Compound; Space group; System; Theory; Remark; Result
Ru2TaTi; No. 225; under an applied pressure of 6 GPa; revPBE; doubtful; D(E) averaged from about 0.2 eV below to about 0.2 eV above EF 0.851 states/eV per atom
CSi3; No. 156; (0001)-plane biaxial strain: -1.2%; PBE; -; "D(E) averaged from about 0.2 eV below to about 0.2 eV above EF 0.209 states/eV per atom; energy relative to the unstrained structure 3.172 meV atom⁻¹; mean in-plane stress σ∥ (positive = tensile) -2.277 GPa"
CuRu; No. 65; -; PBEsol; -; "D(E) averaged from about 0.2 eV below to about 0.2 eV above EF 1.298 states/eV per atom; average vF 3.572 10⁵ m/s"
VHfN2; No. 123; -; PBE; not the ground state; "D(E) averaged from about 0.2 eV below to about 0.2 eV above EF 0.698 states/eV per atom; average vF 3.637 10⁵ m/s; DOS spin polarization near EF 49.65 %; GH 151.5 GPa; VRH-averaged elastic modulus E 376.2 GPa; C11 449.4 GPa"
GeBiGaS4; No. 119; under an applied pressure of 1.5 GPa; vdW-DF-cx; -; D(E) averaged from about 0.2 eV below to about 0.2 eV above EF 0.122 states/eV per atom
Pb3Sn2Si3; No. 160; (0001)-plane biaxial strain: +2%; PBEsol; -; "D(E) averaged from about 0.2 eV below to about 0.2 eV above EF 0.135 states/eV per atom; energy relative to the unstrained structure 7.177 meV atom⁻¹; mean in-plane stress σ∥ (positive = tensile) 1.668 GPa"
GeSiCSn; P3m1; -; LAK; -; D(E) averaged from about 0.2 eV below to about 0.2 eV above EF 0.025 states/eV per atom
NbHfCN; No. 123; (001)-plane biaxial strain: +0.5%; LDA; -; "D(E) averaged from about 0.2 eV below to about 0.2 eV above EF 0.350 states/eV per atom; average vF 8.023 10⁵ m/s"
ZrHfN2; No. 187; (0001)-plane biaxial strain: -1.6%; PBE; -; D(E) averaged from about 0.2 eV below to about 0.2 eV above EF 0.265 states/eV per atom
FeRuBi2O6; No. 12; under an applied pressure of 4.5 GPa; LDA; -; "D(E) averaged from about 0.2 eV below to about 0.2 eV above EF 0.740 states/eV per atom; DOS spin polarization near EF -32.52 %; highest spin moment of any atom 3.030 μB"
Zr2Si3C3Sn2; No. 156; under an applied pressure of 4 GPa; r2SCAN; -; D(E) averaged from about 0.2 eV below to about 0.2 eV above EF 0.484 states/eV per atom
Ga2Zn; No. 123; at the lattice parameters of CuGa2; PBE; -; "D(E) averaged from about 0.2 eV below to about 0.2 eV above EF 0.281 states/eV per atom; average vF 12.69 10⁵ m/s"
VReS4; P-6m2; -; PBE; -; D(E) averaged from about 0.2 eV below to about 0.2 eV above EF 0.874 states/eV per atom
Mo3NbTaNi; No. 35; -; PBEsol; -; D(E) averaged from about 0.2 eV below to about 0.2 eV above EF 0.763 states/eV per atom
TiMoS3; P21/m; -; r2SCAN; -; D(E) averaged from about 0.2 eV below to about 0.2 eV above EF 0.366 states/eV per atom
TiNbSiGe; No. 6; -; PBE; -; D(E) averaged from about 0.2 eV below to about 0.2 eV above EF 0.553 states/eV per atom
WPbS2Se2; No. 10; at the lattice parameters of SnWS2Se2; LDA; -; D(E) averaged from about 0.2 eV below to about 0.2 eV above EF 0.368 states/eV per atom
HgMnTe2; P-4m2; -; WC; "not the ground state; doubtful"; "D(E) averaged from about 0.2 eV below to about 0.2 eV above EF 0.110 states/eV per atom; DOS spin polarization near EF 8.21 %"
γ-TiCu; P4/nmm; -3% uniaxial strain along [001], other dimensions held; PBE; -; "D(E) averaged from about 0.2 eV below to about 0.2 eV above EF 0.587 states/eV per atom; average vF 3.699 10⁵ m/s; energy relative to the unstrained structure 9.728 meV atom⁻¹; applied uniaxial stress (σ > 0 for tension) -6.430 GPa"
In2Bi; Fd-3m; -; TPSS; -; D(E) averaged from about 0.2 eV below to about 0.2 eV above EF 0.622 states/eV per atom
fcc elemental ruthenium; -; -; PBE+SOC; -; "D(E) averaged from about 0.2 eV below to about 0.2 eV above EF 1.056 states/eV per atom; average vF 6.860 10⁵ m/s"
Co3PtGeSi3; Pm; on the lattice of Co3NiGeSi3; revPBE; -; D(E) averaged from about 0.2 eV below to about 0.2 eV above EF 0.424 states/eV per atom
InAlBi2; R-3m; -; LDA; -; "D(E) averaged from about 0.2 eV below to about 0.2 eV above EF 0.575 states/eV per atom; average vF 8.684 10⁵ m/s"
Ir3Ti3GeSi2; No. 174; (0001)-plane biaxial strain: -1%; PBEsol; -; "D(E) averaged from about 0.2 eV below to about 0.2 eV above EF 0.659 states/eV per atom; energy relative to the unstrained structure 4.137 meV atom⁻¹; mean in-plane stress σ∥ (positive = tensile) -4.612 GPa"